Computed values

LDA on r2SCAN+rVV10 geometries run on parallel-plate capacitor of wurtzite-type Al0.67Sc0.33N(0001) with both Pt(111) plates grounded, t = 8 cation planes, chain-ordered alloy with zigzag chains of the less abundant cation, fcc Pt lattice-matched to the film by strain, abrupt single-domain model, top interface with a complete Hf layer in place of the film's outermost cations, P away from the top interface (remark: the same calculation in HSE06 missed its lab check) finished: electron barrier (interface that the polarization points away from) = 2.08 eV, electron barrier (interface that the polarization points toward) = 1.55 eV, hole barrier (interface that the polarization points away from) = 0.38 eV, hole barrier (interface that the polarization points toward) = 0.91 eV
TASK on r2SCAN+rVV10 geometries run on wurtzite-type Al0.86B0.14N(0001) capacitor with N-terminated NbN(111) electrodes at zero bias, monodomain film with 8 cation planes, chemically ordered with the minority cation in zigzag chains, lattice mismatch taken up by straining the rocksalt NbN (remark: the same calculation in HSE06 missed its lab check; an electrode reconstructed; an interface reacted) finished: electron barrier (interface that the polarization points away from) = 4.22 eV, electron barrier (interface that the polarization points toward) = 3.30 eV, hole barrier (interface that the polarization points away from) = 1.46 eV, hole barrier (interface that the polarization points toward) = 2.39 eV
PBEsol with a finer k-mesh on r2SCAN+rVV10 geometries run on short-circuited TiN(111)/Pca2_1-HfO2(001)/TiN(111) heterostructure with each electrode terminated by its Ti plane, 8 cation planes thick, rock-salt TiN strained to fit the film, abrupt single-domain model, polarization counted from cubic fluorite, with 1/2 O added for each outermost cation at its top interface, polarized toward the top interface (remark: the same calculation in HSE06 missed its lab check) finished: electron barrier (interface that the polarization points away from) = 0.92 eV, electron barrier (interface that the polarization points toward) = 0.77 eV, hole barrier (interface that the polarization points away from) = 3.45 eV, hole barrier (interface that the polarization points toward) = 3.60 eV
TASK on r2SCAN+rVV10 geometries run on (001)-oriented polar orthorhombic HfO2 (space group Pca2_1) between short-circuited (110)-oriented molybdenum electrodes, 8 cation planes thick, bcc Mo strained to fit the film, abrupt single-domain model, polarization counted from cubic fluorite, with 1/2 O added and 1/2 H added for each outermost cation at its top interface, polarized away from the top interface (remark: the same calculation in HSE06 missed its lab check) finished: electron barrier (interface that the polarization points away from) = 2.47 eV, electron barrier (interface that the polarization points toward) = 2.86 eV, hole barrier (interface that the polarization points away from) = 3.37 eV, hole barrier (interface that the polarization points toward) = 2.99 eV
self-consistent HSE06 on r2SCAN+rVV10 geometries run on short-circuited capacitor of tetragonal P4mm BaTiO3(001) with Ni-terminated NiAl(001) electrodes, abrupt interfaces, CsCl-type NiAl strained to match a single-domain, BaO-terminated film of 17 cation planes (remark: the same calculation in HSE06 missed its lab check; a hybrid is unreliable in the metal) finished: electron barrier (interface that the polarization points away from) = 1.20 eV, electron barrier (interface that the polarization points toward) = 0.90 eV, hole barrier (interface that the polarization points away from) = 2.13 eV, hole barrier (interface that the polarization points toward) = 2.43 eV
PBEsol with a finer k-mesh on r2SCAN+rVV10 geometries run on wurtzite-type Al0.67Sc0.33N(0001) capacitor with Ti-terminated TiN(111) electrodes at zero bias, 8 cation planes thick, ordered alloy with zigzag chains of the rarer cation, rock-salt TiN strained to fit the film, abrupt single-domain model, with 1/3 H added for each outermost cation at its top interface, polarized toward the top interface (remark: the same calculation in HSE06 missed its lab check; the electrode is strained by up to 5.6%) finished: electron barrier (interface that the polarization points away from) = 0.52 eV, electron barrier (interface that the polarization points toward) = 1.24 eV, hole barrier (interface that the polarization points away from) = 2.36 eV, hole barrier (interface that the polarization points toward) = 1.65 eV
RPBE on r2SCAN+rVV10 geometries run on parallel-plate capacitor of wurtzite-type Al0.67Sc0.33N(0001) with both W(110) plates grounded, 8 cation planes thick, ordered alloy with zigzag chains of the rarer cation, bcc W strained to fit the film, abrupt single-domain model, with 2/3 N added for each outermost cation at its top interface, polarized toward the top interface (remark: the same calculation in HSE06 missed its lab check) finished: electron barrier (interface that the polarization points away from) = 0.79 eV, electron barrier (interface that the polarization points toward) = 1.81 eV, hole barrier (interface that the polarization points away from) = 2.22 eV, hole barrier (interface that the polarization points toward) = 1.20 eV
PBEsol with a finer k-mesh on r2SCAN+rVV10 geometries run on a shorted capacitor of tetragonal (P42/nmc) ZrO2 (100) between Pt(110) electrodes, 8 cation planes thick, clamped to the polar phase's lattice, pseudocubic indices, fourfold axis in the plane along the polar phase's long axis, fcc Pt strained to fit the film, abrupt single-domain model (remark: the same calculation in HSE06 missed its lab check; the electrode is strained by up to 5.3%; an electrode reconstructed) finished: electron barrier (mean of both interfaces) = 1.65 eV, hole barrier (mean of both interfaces) = 2.35 eV